Simulation summary

Formula	Space group	System	Theory	Remark	Result	experiment
Mn4SeTe3	P-6m2	-	DFT (PBEsol)	not the ground state; doubtful	length of lattice vector c 11.34 Å	-
CaSnSe₂	R-3m, No. 166	+0.75% biaxial strain in the (11-20) plane	DFT (PBE)	-	length of lattice vector c 21.26 Å; theoretical density 4.708 g/cm3; average nearest-neighbor distance ⟨dNN⟩ 3.012 Å; minimum first-shell distance around Ca 2.995 Å; d_max from Ca to its first coordination shell 3.017 Å; strain along the (11-20) plane normal -0.552 %	-
Zn₂SnGeO₆	R3, No. 146	-0.75% biaxial strain in the (10-10) plane	DFT (PBEsol)	-	length of lattice vector c 13.47 Å; theoretical density 6.729 g/cm3; average nearest-neighbor distance ⟨dNN⟩ 1.938 Å; minimum first-shell distance around Sn 2.023 Å; d_max from Sn to its first coordination shell 2.118 Å; strain along the (10-10) plane normal 0.630 %	-
PdNi	P-6m2	+0.75% biaxial strain in the (10-10) plane	DFT (PBE)	-	length of lattice vector c 4.261 Å; theoretical density 10.15 g/cm3; average nearest-neighbor distance ⟨dNN⟩ 2.640 Å; minimum first-shell distance around Ni 2.640 Å; d_max from Ni to its first coordination shell 2.726 Å; strain along the (10-10) plane normal -0.803 %	-
stannite Cu₂MnSnS₄	I-42m, No. 121	+1.5% biaxial strain in the (100) plane	DFT (PBE)	-	length of lattice vector c 11.05 Å; theoretical density 4.265 g/cm3; average nearest-neighbor distance ⟨dNN⟩ 2.355 Å; minimum first-shell distance around Cu 2.325 Å; d_max from Cu to its first coordination shell 2.333 Å; strain along the (100) plane normal -2.008 %	unstrained Cu2MnSnS4 (tetragonal, I-42m): c = 10.812 Å, density = 4.32 g/cm³ (X-ray density)
PbSnO₃	P4mm, No. 99	-	DFT (r2SCAN)	doubtful	length of lattice vector c 4.119 Å	-
Pb2GaSbO6	P4/mmm	+1% biaxial strain in the (100) plane	DFT (PBE)	-	length of lattice vector c 8.218 Å; theoretical density 8.826 g/cm3; average nearest-neighbor distance ⟨dNN⟩ 2.136 Å; minimum first-shell distance around Ga 1.988 Å; d_max from Ga to its first coordination shell 2.114 Å; strain along the (100) plane normal -0.659 %	-
RbCuTiN₂	P-4m2, No. 115	+3% uniaxial strain along [100]	DFT (r2SCAN)	-	length of lattice vector c 6.481 Å; theoretical density 4.400 g/cm3; average nearest-neighbor distance ⟨dNN⟩ 2.192 Å; minimum first-shell distance around Rb 2.931 Å; d_max from Rb to its first coordination shell 3.694 Å; average Poisson strain -0.754 %	-
B₂CS	R3m, No. 160	at 1.5 GPa	DFT (PBEsol)	doubtful	length of lattice vector c 14.68 Å	-
BaCaTi₂O₆	I-42m, No. 121	+3.6% biaxial strain in the (100) plane	DFT (PBEsol)	-	length of lattice vector c 8.154 Å; theoretical density 4.926 g/cm3; average nearest-neighbor distance ⟨dNN⟩ 2.108 Å; minimum first-shell distance around O 1.962 Å; d_max from O to its first coordination shell 2.041 Å; strain along the (100) plane normal -2.260 %	-
Pb3SnRu2O9	P4/mmm	-1% biaxial strain in the (100) plane	DFT (PBEsol)	-	length of lattice vector c 11.84 Å; theoretical density 9.622 g/cm3; average nearest-neighbor distance ⟨dNN⟩ 2.120 Å; minimum first-shell distance around Sn 1.971 Å; d_max from Sn to its first coordination shell 2.056 Å; strain along the (100) plane normal 0.854 %	-
Al₅Co₂MnPtNi	Pm, No. 6	-	DFT (PBEsol)	doubtful	length of lattice vector c 6.573 Å; β angle of the conventional unit cell 91.47 deg	-